DFT results

reaction RuO(EtCp)* → Ru(EtCp)* + O* on Ru(0001) / harmonic transition-state theory on rev-vdW-DF2 (remark: this method missed its lab check on barriers) / log10 of the forward rate constant in s⁻¹ at 200 °C 11.0 / log10 of the forward rate constant in s⁻¹ at 300 °C 11.3 / log10 of the forward rate constant in s⁻¹ at 400 °C 11.5 / log10 of the reverse rate constant in s⁻¹ at 300 °C, per site at unit coverages 5.6
the reaction CH3CCH* → CH3CC* + H* on Mo(111) / harmonic transition-state theory on RPBE//rev-vdW-DF2 / log10 of the forward rate constant in s⁻¹ at 200 °C 8.5 / log10 of the forward rate constant in s⁻¹ at 300 °C 9.4 / log10 of the forward rate constant in s⁻¹ at 400 °C 10.0 / log10 of the reverse rate constant in s⁻¹ at 300 °C, per site at unit coverages 4.9 / log10 of the fraction of gas-phase collisions with the surface that lead to reaction at 300 °C 0.0